Q: What does r2SCAN give for quadruple perovskite LaCu<sub>3</sub>Ru<sub>4</sub>O<sub>12</sub>?
A: The bulk modulus B<sub>0</sub> is 234 GPa.

Q: What does r2SCAN give for LiScSi<sub>2</sub>O<sub>6</sub> clinopyroxene (C2/c)?
A: The bulk modulus B<sub>0</sub> is 112 GPa.
Experimentally, LiScSi2O6 (C2/c) has a bulk modulus of 111 GPa (clinopyroxene HT-C2/c).

Q: What does r2SCAN give for CrMnSb<sub>2</sub> (P-3m1)?
A: The bulk modulus B<sub>0</sub> is 66 GPa.

Q: What does r2SCAN give for Ta<sub>5</sub>B<sub>6</sub> (Cmmm)?
A: The bulk modulus B<sub>0</sub> is 306 GPa.